DFT results

r²SCAN predicts that wurtzite-type AlN with calcium substituted on 16.7% and titanium on 16.7% of the cation sites ((0001) film at +2% biaxial strain, one quasi-random Al32Ca8Ti8N48 cell, lowest unconstrained path found for polarization reversal in 48 formula units) (remark: not checked against measurements) has an energy barrier for polarization reversal of 42.0 meV per formula unit. r2SCAN+rVV10 predicts that polar orthorhombic (Pca21) HfO2 with Nd on 6.25% of the cation sites and compensating vacancies on 1.56% of the O sites ((111) film at +2% biaxial strain, one quasi-random Hf30Nd2O63 cell, uniform polarization reversal with oxygen crossing the cation planes, through Pbcm) (remark: not checked against measurements) has an energy barrier for polarization reversal of 164.5 meV per formula unit, a ΔE(reversed − initial), same dopant site occupancy of -0.1 meV per formula unit, a P_s = ΔP/2 along the c axis of 70.0 μC/cm2 and a spontaneous polarization P_s perpendicular to the film plane of 39.8 μC/cm2. DFT-LDA predicts that Pca2₁ HfO2 with 6.25% Y on cation sites, compensated by vacancies on 1.56% of O sites ((001) film at +1% biaxial strain, one quasi-random Hf30Y2O63 cell, uniform polarization reversal with oxygen crossing the cation planes, through Pbcm) (remark: not checked against measurements) has an energy barrier for polarization reversal of 161.8 meV per formula unit, a ΔE(reversed − initial), same dopant site occupancy of 3.0 meV per formula unit and a P_s = ΔP/2 along the c axis of 67.2 μC/cm2. DFT-LDA predicts that wurtzite-type GaN with zinc substituted on 16.7% and titanium on 16.7% of the cation sites ((0001) film at -2% biaxial strain, one quasi-random Ga32Zn8Ti8N48 cell, uniform polarization reversal through the layered hexagonal structure) (remark: not checked against measurements) has an energy barrier for polarization reversal of 515.3 meV per formula unit, a ΔE(reversed − initial), same dopant site occupancy of -0.3 meV per formula unit and a P_s = ΔP/2 along the c axis of 141.6 μC/cm2. r²SCAN predicts that polar orthorhombic (Pca21) ZrO2 with Zn on 6.25% of the cation sites and W on 6.25% of the cation sites (stress-free, one quasi-random Zr28Zn2W2O64 cell, uniform polarization reversal with the polar and spacer layers swapping roles) (remark: not checked against measurements; another path to the same state is lower) has an energy barrier for polarization reversal of 43.3 meV per formula unit. GGA-PBEsol gives Mg- and Nb-codoped o-ZrO2 (Pca2₁), Mg at 6.25% and Nb at 12.5% of the cation sublattice (stress-free, one quasi-random Zr26Nb4Mg2O64 cell, lowest unconstrained path found for polarization reversal in 32 formula units) (remark: not checked against measurements) an energy barrier for polarization reversal of 28.0 meV per formula unit. r2SCAN+rVV10 gives polar orthorhombic (Pca21) ZrO2 with Nb on 6.25% of the cation sites and N on 3.12% of the anion sites (stress-free, one quasi-random Zr30Nb2O62N2 cell, lowest unconstrained path found for polarization reversal in 32 formula units) (remark: not checked against measurements; its saddle is one of uniform reversal) an energy barrier for polarization reversal of 36.0 meV per formula unit. r2SCAN+rVV10 gives Mg- and Mo-codoped o-HfO2 (Pca2₁), Mg at 3.12% and Mo at 3.12% of the cation sublattice (stress-free, one quasi-random Hf30MgMoO64 cell, lowest unconstrained path found for polarization reversal in 32 formula units) (remark: not checked against measurements) an energy barrier for polarization reversal of 55.2 meV per formula unit.